Computed values

When Ge2ScGaTe5 (space group P3m1) is calculated with rSCAN, the electronic density of states near the Fermi level (within about 0.2 eV) is 0.374 states/eV per atom.